ωB97M-V//ωB97X-D3(BJ) gives cleavage of the Ru(CO)–NH<sub>3</sub> bond in gas-phase Ru(CO)(NH<sub>3</sub>) (remark: not checked against measurements) a bond dissociation energy (BDE) at 0 K of 1.16 eV.
r²SCAN-D4//ωB97X-D3(BJ) predicts that the gas-phase dissociation Ru(EtCp)Et(CO)2 → Ru(EtCp)(CO)2 + C2H5 (remark: not checked against measurements) has a bond dissociation energy (BDE) at 0 K of 2.01 eV.